| Crystal | Case | Method | Remark | O-Hf bond distance [Å] | Oxygen–zirconium bond distance to the adsorbate [Å] |
|---|---|---|---|---|---|
| hydroxylated m-HfO2(001) at a bridging OH coverage of 7.6 nm⁻² | surface O atom (bonded to 2 Hf, and to Zr of the adsorbate; 0.1 Å below the adsorbate-free surface's top heavy atom; one of 2 alike) beside reacted ZrCp(NMe2)3 (turned into C11H24N3Zr (with H from the slab, on Hf and O)), surface coverage 0.95 nm⁻² | r2SCAN+rVV10 | other products may be lower | 2.16 | 2.11 |